| Crystal | Symmetry | Case | Theory | Remark | Result |
|---|---|---|---|---|---|
| W substituting for Ir at the Σ3 (111)[1-10] symmetric tilt grain boundary in CsCl-type IrAl | - | one solute atom per 0.62 nm² | GGA-PBEsol | not checked against measurements | min E_seg vs. substitutional solute in bulk IrAl (E_seg < 0: segregation favored) 0.31 eV |
| gaseous IrCp(chd) | - | name: (1,3-cyclohexadiene)(cyclopentadienyl)iridium | r²SCAN-D4//ωB97X-D3(BJ) | not checked against measurements | vertical ionization potential 7.08 eV; adiabatic ionization energy (AIE) 6.64 eV |
| a free-standing (100) film of 9 cation layers cut from rock salt (Fm-3m) AlN | - | bare | r²SCAN+rVV10 | this method missed its lab check | (d_1,2 − d_bulk)/d_bulk for cation planes numbered from the surface (mean over both sides of the slab) -1.7 %; (d_2,3 − d_bulk)/d_bulk for cation planes numbered from the surface (mean over both sides of the slab) 0.4 %; (d_3,4 − d_bulk)/d_bulk for cation planes numbered from the surface (mean over both sides of the slab) 0.0 %; (d_4,5 − d_bulk)/d_bulk for cation planes numbered from the surface (mean over both sides of the slab) 0.1 % |
| gaseous RuBr2(CO)3 | - | name: dibromotricarbonylruthenium | ωB97X-D3(BJ) | - | net atomic charge of ruthenium in the Hirshfeld scheme 0.36 e; Hirshfeld atomic charge of each Br -0.26 e; algebraically smallest Hirshfeld charge of an individual carbon monoxide ligand 0.04 e; most positive Hirshfeld fragment charge of any coordinated CO 0.06 e |
| wurtzite GaN alloyed with Sc at 50% of the cation sites | - | (0001) film at +2% biaxial strain, one quasi-random Ga24Sc24N48 cell, uniform polarization reversal through the layered hexagonal structure | DFT-LDA | the same calculation in r2SCAN+rVV10 missed its lab check; real films switch at far lower fields | intrinsic coercive field from max. dE/dP along the path, forward switching 8.7 MV/cm; intrinsic coercive field for backward switching, from the steepest slope of the energy path 8.6 MV/cm |
| InGaZnO4 (amorphous, low density, 5.53 g/cm³) | - | Zn atom (bonded to 4 O; 3.82 Å from the defect) at interstitial H (charge +1; as a hydroxyl; nearest metals Ga at 2.3 Å, In at 2.8 Å, In at 2.9 Å, In at 3.2 Å and In at 3.3 Å) | LAK on r²SCAN geometries | such values missed their lab check; a learned potential made the glass; the sign means little, as η is near 1 | C_Q(⁶⁷Zn) 43.6 MHz |
| monoclinic hafnium oxide | P21/c | (Al_Hf–H_i) defect complex, charge +1, spin 1/2, about C1 symmetry, nucleus: Hf with 7 O at 2.02 to 2.25 Å, 2.2 Å from the atom with the most spin | PBEsol on HSE06 geometries | a lower, rearranged state exists | Voronoi spin population of the atom -0.005 electrons |
| aqueous [Ru(C2H4NO2)(H2O)4]⁺ ion | - | octahedral, singlet, ligand bound by 1 amine N and 1 carboxyl O; ligand, in any protonation state: glycinate | ωB97M-V/SMD//B3LYP-D4 with no outer waters | - | HOMO energy -7.854 eV; LUMO level (possibly a diffuse orbital) 0.475 eV; continuum solvation energy -419.3 kJ mol⁻¹; μ (center-of-mass origin) 19.16 D |
| P at the Σ5 (310)[001] symmetric tilt grain boundary in fcc Cu | - | substituting for Cu 1.6 Å from the boundary plane, one solute atom per 0.81 nm² | r²SCAN | this method missed its lab check | impurity segregation energy with respect to the substitutional position in bulk Cu (negative = attractive) -0.29 eV |
| tetragonal dizirconium silicide (Zr2Si) | I4/mcm | Zr_i | RPBE | not checked against measurements | defect formation energy (effective), E_f^eff, for the on-stoichiometry crystal at 300 °C 6.03 eV |
| monoclinic zirconia | - | Nb_Zr, in its lowest form at each charge | DD-r²SCAN | the supercell may bias an open shell's anisotropy; not checked against measurements | dE_f/dε for biaxial strain in the (001) plane, tension positive, q = 0 49 meV/%; strain coefficient of the formation energy for uniaxial stress along [100], tension positive, charge state q = 0 9 meV/% |
| a-In-Ga-O (In:Ga = 1:2) containing an F_i defect | - | at a site where it rests at charge -1 as a fluoride ion, with F bonded to In at 2.10 Å, In at 2.10 Å, Fermi level at the conduction band minimum, against ½F2 | HSE06 (relaxed in HSE06) | a learned potential made the glass; not checked against measurements; one site in one model | energy of formation for charge state -1 -3.22 eV |